{"formula": "film of rutile-type RuO₂(100) on cubic LaAlO₃(110)", "xc": "r2SCAN+rVV10", "remark": "this method failed a lab check: work of separation", "work of separation [J/m^2]": 2.48}
{"formula": "Co substituting for Ti at the interface between C49-TiSi₂(010) and Si₀.₅Ge₀.₅(001)", "case": "1.62×10¹⁴ per cm²", "xc": "DFT (r2SCAN)", "remark": "another sort of site lies lower; an idealized interface; this method failed its lab check", "electron Schottky barrier height [eV]": 0.36, "hole Schottky barrier height [eV]": 0.23}
{"formula": "cubic HfPdSn(110)/marcasite-type OsSb₂(110) interface", "xc": "r2SCAN+rVV10 with HSE06 band edges", "barrier height for holes going from HfPdSn to OsSb₂ [eV]": 0.52, "barrier height for electrons going from OsSb₂ to HfPdSn [eV]": 0.21}
{"formula": "film of cubic YPd₃(110) on hexagonal TiSe(101̄0)", "xc": "r2SCAN+rVV10", "work of separation [J/m^2]": 1.97, "shortest distance across the interface [angstrom]": 2.39, "contact potential difference [eV]": 0.56}